## Cs$_3$Na$_2$PuCl$_9$ (space group P$\bar{3}$m1)
r2SCAN+rVV10 results
valence-band hole effective mass within the ab plane: 2.5 m0

## Y2S3 (space group P21/m)
DFT (r2SCAN) results
[10$\bar{1}$] hole mass: 0.37 m0
hole effective mass along [010]: 1.9 m0
hole effective mass along a direction 2° from [101]: 2.3 m0

## SbS$_2$ (space group C2/m)
r2SCAN+rVV10 results
hole effective mass along [010]: 0.28 m0
m*$_h$,a: 0.29 m0
hole effective mass perpendicular to the ab plane: 3.3 m0

## C$_{22}$H$_{16}$N$_2$O$_{14}$ (space group P$\bar{1}$)
r2SCAN+rVV10 results
hole effective mass along a direction 15° from [111]: 13 m0
hole effective mass along a direction 19° from [1$\bar{1}$0]: 25 m0

## Eu$_2$BiInO$_7$ (space group Imma)
DFT (r2SCAN) results
hole effective mass along [010]: 1.5 m0
m*$_h$,a: 5.5 m0
m$_h$* along c: 12 m0

## BaCuCmSe3 (space group Cmcm)
r2SCAN+rVV10 results
m*$_h$,a: 0.58 m0
m$_h$* along c: 1.4 m0
hole effective mass along [010]: 1.5 m0

## ZnAlAsS (space group R3m)
DFT (r2SCAN) results
valence-band hole effective mass within the ab plane: 0.39 m0
m$_h$* along c: 2.4 m0

## BaPd$_4$O$_8$ (space group R$\bar{3}$m)
DFT (r2SCAN) results
valence-band hole effective mass within the ab plane: 3.6 m0
m$_h$* along c: 36 m0

## C10H12CdO8 (space group C2/c)
r2SCAN+rVV10 results
hole effective mass along [010]: 2.4 m0

## Rb2Si3B2O10 (space group Fdd2)
DFT (r2SCAN) results
m$_h$* along c: 8.1 m0
hole effective mass along [010]: 12 m0
m*$_h$,a: 17 m0

## Ba$_2$N$_2$Te (space group C2/c)
r2SCAN+rVV10 results
hole mass 14° off the c-axis: 2.2 m0
hole effective mass along [010]: 3.6 m0
hole mass 14° off the bc-plane normal: 16 m0

## KAg$_2$NbBr$_8$ (space group P$\bar{1}$)
r2SCAN+rVV10 results
hole effective mass along a direction 15° from [1$\bar{1}$$\bar{1}$]: 1.3 m0
hole effective mass along a direction 5° from [01$\bar{1}$]: 3.3 m0
hole effective mass m$_h$* at 11° from [100]: 11 m0

## Cs$_3$Ba$_2$NpS$_6$ (space group C2/m)
r2SCAN+rVV10 results
m*$_h$,a: 3.5 m0

## C$_{14}$H$_{18}$Cl$_4$MoN$_2$ (space group C2/m)
r2SCAN+rVV10 results
hole effective mass along a direction 20° from [101]: 2.6 m0
hole effective mass along [010]: 13 m0
hole effective mass along a direction 23° from [10$\bar{1}$]: 18 m0

## ThTi$_2$O$_6$ (space group C2/c)
DFT (r2SCAN) results
effective mass of holes at 4° to the ab-plane normal: 2.5 m0
hole effective mass m$_h$* at 4° from [100]: 4.9 m0
hole effective mass along [010]: 6.1 m0

## Y$_6$WO$_{12}$ (space group R$\bar{3}$)
DFT (r2SCAN) results
valence-band hole effective mass within the ab plane: 2.9 m0
m$_h$* along c: 9.1 m0

## Zn$_3$AsAt$_3$ (space group Pm)
r2SCAN+rVV10 results
hole effective mass along [010]: 0.63 m0
m$_h$* along c: 1.2 m0
m*$_h$,a: 1.7 m0

## La5Y3O12 (space group I212121)
DFT (r2SCAN) results
m$_h$* along c: 1.9 m0
hole effective mass along [010]: 2.8 m0
m*$_h$,a: 3.1 m0

## C10H10Cl2CuN2 (space group P21/c)
r2SCAN+rVV10 results
hole mass 4° off the c-axis: 7.8 m0
hole effective mass along [010]: 21 m0
hole mass 4° off the bc-plane normal: 34 m0

## Li$_6$Pt$_2$O$_7$ (space group P$\bar{1}$)
DFT (r2SCAN) results
hole mass 9° off the bc-plane normal: 3.2 m0
hole effective mass along a direction 9° from [011]: 7.5 m0
hole effective mass along a direction 11° from [01$\bar{1}$]: 9.2 m0

## RaMg$_2$OsH$_8$ (space group P4$_2$/mmc)
DFT (r2SCAN) results
valence-band hole effective mass within the ab plane: 5.2 m0
m$_h$* along c: 1.9 m0

## KLi2Bi3S6 (space group C2/m)
DFT (r2SCAN) results
hole effective mass along [010]: 0.57 m0
effective mass of holes at 4° to the ab-plane normal: 2.5 m0
hole effective mass m$_h$* at 4° from [100]: 6.8 m0

## Cs2Li2NpS4 (space group C2/m)
r2SCAN+rVV10 results
hole effective mass along [010]: 2.6 m0
hole effective mass m$_h$* at 6° from [100]: 6.7 m0
effective mass of holes at 6° to the ab-plane normal: 26 m0

## orthorhombic Sr₂ScGaSe₅ (space group Cmc2₁)
r2SCAN+rVV10 results
hole effective mass along [010]: 0.71 m0
m*$_h$,a: 1.8 m0
m$_h$* along c: 2.0 m0

## KPaGeO$_5$ (space group C2/c)
DFT (r2SCAN) results
hole mass 3° off the c-axis: 1.1 m0
hole mass 3° off the bc-plane normal: 12 m0
hole effective mass along [010]: 22 m0

## Cs$_2$TlMg$_2$Br$_7$ (space group I4/mmm)
r2SCAN+rVV10 results
valence-band hole effective mass within the ab plane: 2.7 m0

## BaW2O6 (space group C2/m)
r2SCAN+U results
hole mass 43° off the c-axis: 2.1 m0
hole effective mass along [010]: 7.7 m0
hole mass 43° off the bc-plane normal: 14 m0

## K2PdF6 (space group P-3m1)
DFT (r2SCAN) results
valence-band hole effective mass within the ab plane: 11 m0
m$_h$* along c: 3.9 m0

## monoclinic IrI₃ (space group C2/m, monoclinic)
r2SCAN+rVV10 results
m*$_h$,a: 1.1 m0
hole effective mass along [010]: 1.6 m0
hole effective mass perpendicular to the ab plane: 2.1 m0

## Tl$_2$HfI$_4$Br$_2$ (space group C2/m)
r2SCAN+rVV10 results
hole effective mass along [010]: 0.52 m0
m$_h$* along c: 0.96 m0
m$_h$* (⊥ bc plane): 9.4 m0

## ordered CdTe$_{0.5}$S$_{0.5}$ (space group I$\bar{4}$2d)
r2SCAN+rVV10 results
valence-band hole effective mass within the ab plane: 0.94 m0
m$_h$* along c: 0.46 m0

## MgMn$_5$Cr(PO$_4$)$_6$ (space group P1)
r2SCAN+U results
hole effective mass along a direction 20° from [111]: 4.6 m0
hole effective mass along a direction 12° from [1$\bar{1}$$\bar{1}$]: 9.3 m0
hole effective mass along a direction 13° from [01$\bar{1}$]: 17 m0